{"compound": "gallium antimonide", "space_group": "R-3m", "system": "at 2 GPa", "method": "PET-MAD-S 1.6 (machine-learned potential)", "ΔH relative to the wurtzite (B4) phase [meV/atom]": 75.53}
{"compound": "Ga3P2N", "space_group": "Cc", "system": "under uniaxial strain of -0.8% in the [010] direction", "method": "DFT (PBE)", "V/N [Å^3/atom]": 17.3}
{"compound": "Zr4AlCd", "space_group": "P-6m2", "method": "PET-OMAD-S (machine-learned potential)", "B0 [GPa]": 97}
{"compound": "Ge2Y2Te5", "space_group": "P-3m1", "system": "under uniaxial strain of -1.5% in the [1-100] direction", "method": "PBE0@PBE", "theoretical direct band gap [eV]": 1.873}
{"compound": "Ti4CN3", "space_group": "R-3m", "system": "(0001) plane strained biaxially by -0.75%", "method": "DFT (PBEsol)", "electronic density of states near the Fermi level (within about 0.2 eV) [states/eV per atom]": 0.354, "elastic strain energy [meV/atom]": 2.080, "mean biaxial stress (tension positive) [GPa]": -4.604}
{"compound": "ordered Mg0.5Zn0.5Se", "space_group": "P3m1", "system": "under uniaxial strain of +2.25% in the [11-20] direction", "method": "PET-OMat-S+D3(BJ) (machine-learned potential)", "elastic strain energy [meV/atom]": 2.011, "uniaxial stress (tension positive) [GPa]": 1.165}
{"compound": "Mn3Hg2O8", "space_group": "C2/m", "method": "DFT (PBE)", "net magnetic moment μ [μB per atom]": 0.69}
{"compound": "Ag2AlBZrO6", "space_group": "R3m", "method": "DFT (PBE)", "V/N [Å^3/atom]": 13.5}